According to rev-vdW-DF2, Co/Si-terminated CoSi$_2$(110) with adsorbed CH$_3$CH$_2$CH$_2$CH has a q$_{ads}$ (Bader) of -1.17 e, a work function shift on adsorption at 1 adsorbate per 1.21 nm² of -0.38 eV and a highest harmonic wavenumber of the adsorbate of 3007 1/cm.
At the rev-vdW-DF2 level, atomic C adsorbed on Ir(111) precovered with 9.7 O per nm² (1.03 nm² cell) (remark: the layer rearranges into a higher form than its reference, and a lower one may exist; the search may have missed a lower arrangement of the layer) shows a q$_{ads}$ (Bader) of -0.38 e, a change in surface work function after adsorption of 0.06 eV and a highest harmonic wavenumber of the adsorbate of 618 1/cm.
According to rev-vdW-DF2, CH2CHCH adsorbed on Al/Ir-terminated IrAl(110) precovered with 5.9 AlCl per nm² (1.02 nm² cell) (remark: the layer rearranges into a higher form than its reference, and a lower one may exist) has a q$_{ads}$ (Bader) of -0.14 e, a change in surface work function after adsorption of -1.03 eV and a highest harmonic wavenumber of the adsorbate of 3130 1/cm.
At the rev-vdW-DF2 level, TaCl adsorbed on Al-terminated Al3Ta(110) precovered with 2.9 I per nm² (1.4 nm² cell) (remark: an adsorbed state may be short-lived) shows a q$_{ads}$ (Bader) of -0.01 e, a change in surface work function after adsorption of -0.02 eV and a highest harmonic wavenumber of the adsorbate of 309 1/cm.
According to r2SCAN+rVV10, O$_3$ on fluorinated wurtzite ZnO(0001) (5.6 bridging F/nm²) (molecular adsorption, coverage 0.92 nm⁻²) (remark: the gap nearly closes, so it's sensitive to the cell and method; the slab has an unscreened polarization field; a bond of the surface opens) has an adsorbate net charge from Bader analysis of -0.70 e, an adsorbate-induced shift of the vacuum level of 0.42 eV and an absolute net spin population of the adsorbate from Hirshfeld analysis of 0.86 μ_B.
At the rev-vdW-DF2 level, Pt(CH$_3$)F$_5$ on Pt(111) shows a q$_{ads}$ (Bader) of -1.07 e, a work function shift on adsorption at 1 adsorbate per 1.29 nm² of 0.98 eV and a highest harmonic wavenumber of the adsorbate of 3086 1/cm.
At the r2SCAN+rVV10 level, InMe3 adsorbed on α-quartz SiO2(0001) with 9.7 F per nm² (molecular adsorption, coverage 0.70 nm⁻²) shows an adsorbate net charge from Bader analysis of 0.04 e and an adsorbate-induced shift of the vacuum level of -0.01 eV.
At the r2SCAN+rVV10 level, HBr on InP(100) (2×2) with P dimers each bearing a single H (molecular adsorption, coverage 0.72 nm⁻²) (remark: at best metastable, as a reacted form is lower in r2SCAN+rVV10) shows an adsorbate net charge from Bader analysis of -0.16 e and an adsorbate-induced shift of the vacuum level of 0.18 eV.
According to rev-vdW-DF2, adsorbed SiCl$_4$ on Si-terminated TaSi$_2$(10$\bar{1}$2) carrying 7.9 pre-adsorbed Cl per nm² (simulation cell of 1.53 nm² in the surface plane) (remark: the surface itself rearranges; the layer rearranges into a lower form than its reference; may include a further rebuilding of the surface) has a q$_{ads}$ (Bader) of 0.01 e, a change in surface work function after adsorption of -0.05 eV and a highest harmonic wavenumber of the adsorbate of 593 1/cm.
At the rev-vdW-DF2 level, Si adatom on Ru(0001) precovered with 12.6 Si atoms per nm² (simulation cell of 1.59 nm² in the surface plane) (remark: the layer has a lower arrangement that the search missed; the search may have missed a lower arrangement of the layer) shows a q$_{ads}$ (Bader) of 0.17 e, a change in surface work function after adsorption of -0.07 eV and a highest harmonic wavenumber of the adsorbate of 305 1/cm.
According to rev-vdW-DF2, CH$_3$CH(CH$_3$)OH adsorbed on Mo(110) already carrying 10.7 CO adsorbates per square nanometre (simulation cell of 1.12 nm² in the surface plane) has a q$_{ads}$ (Bader) of 0.11 e, a change in surface work function after adsorption of -0.05 eV and a highest harmonic wavenumber of the adsorbate of 3659 1/cm.
According to rev-vdW-DF2, Rh(CH$_2$CHCH$_2$)(CH$_2$CHCH) on Rh(100) has a q$_{ads}$ (Bader) of -0.37 e, a work function shift on adsorption at 1 adsorbate per 1.16 nm² of -0.87 eV and a highest harmonic wavenumber of the adsorbate of 3012 1/cm.
At the r2SCAN+rVV10 level, GeH$_4$-adsorbed hydroxylated m-HfO$_2$ (001) surface, 7.6 bridging OH groups/nm² (molecular adsorption, coverage 0.95 nm⁻²) shows an adsorbate net charge from Bader analysis of 0.02 e and an adsorbate-induced shift of the vacuum level of -0.13 eV.
At the r2SCAN+rVV10 level, SiH(NMe2)3 adsorbed on Si(100)-(2×1), with one F on each dimer atom (coverage 0.85 per nm², intact) shows an adsorbate net charge from Bader analysis of 0.13 e and an adsorbate-induced shift of the vacuum level of -0.63 eV.
At the rev-vdW-DF2 level, NH3 adsorbed on Al/Co-terminated CoAl(110) precovered with 6.6 Al(CH3) per nm² (0.91 nm² cell) shows a q$_{ads}$ (Bader) of -0.07 e, a change in surface work function after adsorption of -0.40 eV and a highest harmonic wavenumber of the adsorbate of 3428 1/cm.
According to rev-vdW-DF2, Al(iPr-amd)Cl adsorbed on Al/Cu-terminated η2-CuAl(001) (axes b < c < a) (iPr-amd: N,N'-diisopropylacetamidinate) has a q$_{ads}$ (Bader) of -1.11 e, a work function shift on adsorption at 1 adsorbate per 1.48 nm² of -0.27 eV and a highest harmonic wavenumber of the adsorbate of 3040 1/cm.